First-principles data

- TiIn [P4/mmm]: r2SCAN density 7.13 g/cm³, states at Fermi level 0.69 per eV per atom
- Ni4FeO5 [I4/m, no. 87]: r2SCAN+U formation energy -1.3 eV per atom